DFT results

formula	space group	method	remark	result
SnIn2ZnN4	No. 82	DFT (PBEsol)	without LO-TO splitting	top zone-centre optical mode 606 cm^-1
Al3InAs2Sb2	No. 160	PET-OMAD-S (machine-learned potential)	-	VRH shear modulus G 27.60 GPa; modulus of elasticity (Hill average) 70.84 GPa; c11 96.98 GPa; c12 35.86 GPa; c13 30.58 GPa; c33 102.8 GPa